According to r²SCAN, Ta4Pt4SiGe3 [Pm] has a V/N of 15.8 Å^3/atom. According to GGA-PBEsol, RhCu4Al5 [P4/m] has a V/N of 12.9 Å^3/atom. According to r²SCAN+SOC, Sc6Ru4Ir [Imm2] has a V/N of 17.7 Å^3/atom. At the r²SCAN level, Cu8LiZn5 [C2/m] shows a V/N of 12.2 Å^3/atom. According to EAM (force field), CoPt4Ni4 [I4/mmm] has a V/N of 12.4 Å^3/atom. According to GGA-PBEsol, BaGaAl [P4/nmm] has a V/N of 26.7 Å^3/atom. According to r²SCAN+D3(BJ), Hf2Pt3S7Se3 [Cm] has a V/N of 21.5 Å^3/atom. At the MACE-MPA-0+D3(BJ) (machine-learned potential) level, In8AlGaAs10 [Cm] shows a V/N of 27.5 Å^3/atom.